Computed values

* Si, O at an interstitial site neighboring S on a lattice site, μ_tot(q = +1) = 1 μB, μ_tot(q = 0) = 0 μB, q = 0 in a metastable atomic configuration: DD-r2SCAN (remark: such values missed their lab check) relaxation energy in charge state +1, from the equilibrium geometry of charge state 0 0.24 eV, S (q = +1, from the q = 0 geometry) 9.3, 1D effective phonon energy ħΩ, charge +1, +1/0 CCD 26 meV, 1D effective phonon energy ħΩ, charge 0, +1/0 CCD 16 meV
* Zn diffusion along the Cu(111)/Ta-terminated WC-type TaN(0001) coincidence interface, 4:3 surface unit cells, twist angle 30°, in-plane strain in TaN of -0.6% and -0.6%: RPBE (remark: the same calculation in r2SCAN missed its lab check; an idealized interface; may depend on the cell's width) activation energy Q for diffusion parallel to [-101], incl. any defect formation 0.96 eV, activation energy Q for diffusion parallel to [1-21], incl. any defect formation 0.96 eV, minimum activation energy over directions, referenced to bulk diffusion -0.68 eV, activation enthalpy of s·δ·Dgb relative to volume diffusion, lowest-energy direction -0.73 eV
* bare Co(0001), C atom (in CH3; bonded to 3 H, and to 3 Co of the surface) of reacted ZnMe2 (split into CH3Zn (on Co) and CH3 (on Co)), coverage 1.19 per nm²: RPBE ΔSCF on r2SCAN+rVV10 geometries (remark: not checked against measurements; other products may be lower) ΔBE(C 1s) + Φ(adsorbate-free surface), relative to C coordinated to 3 H and one Zn in gaseous ZnMe2 -0.90 eV
* wurtzite-structure AlN with 33.3% of its cation sites occupied by Y, (0001) film, equibiaxial strain +2%, one SQS realization (Al32Y16N48), lowest unconstrained path found for polarization switching in 48 f.u.: HSE06 on r2SCAN+rVV10 geometries (remark: not checked against measurements) polarization switching barrier 29.5 meV per formula unit
* HfO2 (Pca21), polar orthorhombic structure with a > c > b, pulled along [001], all other stress components relaxed to zero: r2SCAN transverse strain along [100] at 9.4% tensile strain -1.1 %, transverse strain along [100] at 9.7% tensile strain -1.1 %, transverse strain along [100] at 10% tensile strain -1.0 %
* In-Zn-O in the amorphous phase (In:Zn at. ratio 1:3), O atom (bonded to 4 Zn at 1.90 to 2.05 Å), non-defective cell, melt-quench realization 5: r2SCAN (remark: such values missed their lab check; a learned potential made the glass) ¹⁷O quadrupole coupling constant (C_Q) -1.47 MHz, EFG asymmetry parameter η 0.21
* p(2×2)-reconstructed Ge(100) slab (initially adsorbate-free, tilted dimers) with F added at a surface density of 1.6 nm⁻², recoil ejection of GeF from the surface, single 5.713 eV recoil event, entire GeF fragment knocked perpendicularly away from the surface, initially held by 3 Ge–Ge bonds with its Ge atom 1.68 Å lower than the highest atom, lateral cell area 1.28 nm², 0 K: r2SCAN molecular dynamics outward z-displacement of GeF at time 176.94 fs 3.53 angstrom, outward z-displacement of GeF at time 225.97 fs 4.02 angstrom
* dissociation AlH(CH3)2* → Al(CH3)2* + H* on the mixed Al/Ni-terminated NiAl(110) surface precovered with 2.4 dmap per nm², 1.64 nm² cell, dmap: 1-dimethylamino-2-propoxide: r2SCAN+rVV10//rev-vdW-DF2 (remark: the same calculation in rev-vdW-DF2 missed its lab check on clean surfaces' barriers; the layer has a lower arrangement that the search missed; only an estimate, as no saddle converged; it binds differently on the clean surface; the clean surface's cell may differ in width; the top lies below the separated reactants or products) ΔEa,app (covered − clean), with gas-phase reference states -0.08 eV
* GaAs, Si on the Ga site neighboring O on the As site, charge 0, Cs symmetry, atom: the defect's O, with 1 Si and 1 Ga as neighbours: r2SCAN Einstein frequency along the stiffest axis (all other atoms fixed) 738 1/cm, second-highest vibrational wavenumber from the single-atom partial Hessian (all other atoms frozen) 265 1/cm, Einstein wavenumber along the softest principal axis (all other atoms fixed) 211 1/cm
* a bilayer of boron phosphide on MoSSe (Se-Mo-S from the bottom) in AbA Bc stacking, sites lettered from the bottom, anions in capitals, strained to a common lattice: optB86b-vdW (remark: not checked against measurements) VB edge position relative to E_vac on the upper side -5.314 eV, conduction-band minimum (CBM) measured from the upper-surface vacuum level -4.474 eV
* V_O+H near the SiO2/Si0.75Ge0.25(001) interface, with the Si0.75Ge0.25 strained to Si, a-SiO2 side of interface 1, d = 1.8 Å: HSE06 (remark: one site in one model) total spin magnetic moment (q = +1) 0.00 μB, H–Si bond length, the shortest bond of the H atom, in charge state +1 1.559 angstrom, intrinsic atomic orbital (IAO) partial charge of H in charge state +1 -0.22 e
* low-cristobalite SiO2(101) (single-silanol coverage: 4.9 nm⁻²), band of the Si-O stretch of OH bonded to Si (mixed with the bend of OH bonded to Si; motion of the slab's own bonds; 5 modes per cell) at the reacting site before the step O-H* + Hf(MeCp)2Me(OMe) → O-Hf(MeCp)Me(OMe)* + MeCpH, cell area 1.6 nm²: PBEsol (remark: not checked against measurements) IR intensity per cell from the dynamic dipole normal to the surface 300 km/mol
* zinc-blende SiGe, W at an interstitial site, an ordered alloy, charge +1, spin 1/2, about C3v symmetry, nucleus: Si with 4 Ge at 2.40 to 2.51 Å and 1 W at 2.44 Å, 2.44 Å from the atom with the most spin, mean of 3 alike: HSE06 (remark: sensitive to the k-mesh; the isotropic part lacks core polarization) isotropic HFCC of ²⁹Si 8.04 MHz, axial component b of the ²⁹Si hyperfine tensor (A∥ = a + 2b) -1.05 MHz
* low-density amorphous InGaZnO4 (4.75 g/cm³), O atom (neighbours Ga at 1.82 Å (which has 4 O), Zn at 1.88 Å (3 O), In at 2.54 Å (4 O); 3.37 Å from the defect) at an O vacancy (charge 0; the missing O was bonded to 2 In and 1 Ga; nearest metals In at 1.5 Å, Ga at 1.9 Å, Zn at 3.0 Å, In at 3.1 Å and Ga at 3.4 Å), spectrum broadened by 1 eV, photon energies calibrated using the experimental ZnO peak: r2SCAN with half a core hole (remark: such values missed their lab check; a learned potential made the glass; includes a lasting rearrangement of the glass) O K-edge absorption onset at a cross section of 0.25 Mb 531.25 eV, intensity-weighted mean energy of the O K-edge absorption (528–548 eV) 538.64 eV, photon energy of the 1st of 3 absorption maxima at the oxygen K edge 534.2 eV, O K-edge absorption peak energy (2nd of 3 peaks) 539.0 eV, energy of the 3rd of 3 peaks in the O K-edge XAS spectrum 541.8 eV
* amorphous In-Ga-Zn oxide (In:Ga:Zn = 4:2:3), Zn atom (with a share of the trapped electrons; neighbours O at 1.86, 2.00 and 2.21 Å; nearest metal In at 2.60 Å; 1.64 Å from the defect) at an O vacancy with one H 3.7 Å away (charge -1; as H on metal; the missing O was bonded to 1 In, 1 Ga and 2 Zn; the metals nearest to the vacant site are Zn at 1.6 Å, In at 2.0 Å, In at 2.2 Å, Zn at 2.3 Å and Ga at 3.0 Å): HSE06 on r2SCAN geometries (remark: such values missed their lab check; a learned potential made the glass; it may ionize in a larger cell; metals trap two of the electrons, and in HSE06 such forms are almost never as stable as charge +1; the sign means little, as η is near 1) C_Q(⁶⁷Zn) -27.3 MHz, EFG asymmetry parameter η 0.90
* antipolar Pbca Hf0.5Zr0.5O2 (001) slab in vacuum (6 cation layers), indices for lattice parameters 10.0, 5.2 and 5.1 Å, cation planes alternately Hf and Zr, ε_biaxial = +1.5%, pristine surfaces: one-shot HSE06 on r2SCAN+rVV10 orbitals and geometries (remark: not checked against measurements; it may have no barrier to the lower form; only metastable) surface energy (mean of both faces, relative to the equally strained crystal) 1.63 J/m2, total energy minus that of the strain-free bulk P21/c structure 537.9 meV per cation
* monoclinic ZrO2 (P21/c), Nb on the Zr site neighboring Ge on the Zr site, charge 0, spin 1/2, about C1 symmetry, nucleus: O with 1 Nb at 2.07 Å and 2 Zr at 2.11 to 2.20 Å, 2.6 Å from the atom with the most spin: HSE06 (remark: this charge is never the stable one) ¹⁷O principal hyperfine coupling constant (smallest in magnitude) -43.0 MHz, intermediate-magnitude principal value of the ¹⁷O hyperfine tensor -43.2 MHz, largest-magnitude principal value of the ¹⁷O hyperfine tensor -63.4 MHz, core contribution to the ¹⁷O Fermi contact term 4.86 MHz
* InAs, H on the As site, q = 0, H displaced into an interstitial–vacancy-like geometry, n_def = 1 × 10²⁰ cm⁻³, T = 300 K, BTE-RTA: HSE06 (partly with r2SCAN force constants) + T-matrix and Boltzmann transport (remark: the same calculation in r2SCAN missed its lab check; from a small supercell, whose images affect the defect strongly) phonon frequency at 50% thermal conductivity accumulation 0.75 THz, phonon MFP at 50% thermal conductivity accumulation 410 nm
* the gas-phase protolysis NbF5 + CH3SH → Nb(CH3S)F4 + HF: transition-state theory with Eckart tunneling on CCSD(T)//ωB97X-D3(BJ) (remark: the same calculation in ωB97M-V missed its lab check on rates; its basis overbinds saddles with such heavy atoms, so the barrier is probably too low) log10 k_HPL at 100 °C (k in cm³/molecule/s) -19.3, log10 k_HPL at 200 °C (k in cm³/molecule/s) -18.2, log10 k_HPL at 300 °C (k in cm³/molecule/s) -17.4, log10 k_HPL at 400 °C (k in cm³/molecule/s) -16.8
* amorphous indium gallium zinc oxide with an atomic ratio of In:Ga:Zn = 1:1:4, O atom (bonded to 1 In, 1 Ga and 1 Zn at 1.86 to 2.09 Å), non-defective cell, melt-quench realization 5: r2SCAN (remark: such values missed their lab check; a learned potential made the glass) ¹⁷O quadrupole coupling constant (C_Q) 3.62 MHz, EFG asymmetry parameter η 0.42
* Cu at the Σ5 (001) twist GB in fcc Al, 1 solute atom per 0.80 nm²: PBEsol (remark: the same calculation in r2SCAN missed its lab check) segregation energy at the preferred site with respect to the substitutional position in bulk Al (negative = exothermic) -0.29 eV
* aqueous cleavage of the Si-Si bond of SiH(OH)-SiH2 in the ring SiH(OH)(SiH2)5 (a cluster model of amorphous silicon) by F⁻, extra explicit waters: 3, etchant: 1 M, mechanism: associative: ωB97M-V/C-PCM//B3LYP-D4 (remark: this method missed its lab check; rough, as its top isn't a saddle) overall free-energy barrier ΔG‡ (25 °C, largest climb from the reactants or any earlier minimum) 37.9 kJ/mol, log10 of the per-bond transition state theory rate in s⁻¹ at 25 °C in 1 M etchant 6.1
* MgAl2O4 spinel, W on the Mg site: r2SCAN with HSE06 band edges (remark: such peaks were too low in GaN) free-to-bound emission peak (radiative hole capture, initial q = +1) 2.82 eV
* interstitial H near the GeO2/Ge(110) interface, on the a-GeO2 side, 1.3 Å from interface 2, bonds to O: 1 at charge +1, 1 at charge -1: HSE06 (remark: one site in one model; one charge is only metastable; its rebonding leaves an atom further out short of a bond; the H stays a proton, with its electrons on the stack's own atoms; this method missed its lab check; includes rebonding) vertical transition level relative to the Ge valence band maximum, q = 0 → +1 -0.09 eV, relaxation energy after the vertical transition from charge 0 to +1 1.02 eV, configuration coordinate displacement ΔQ for the +1/0 transition 14.1 amu^½ Å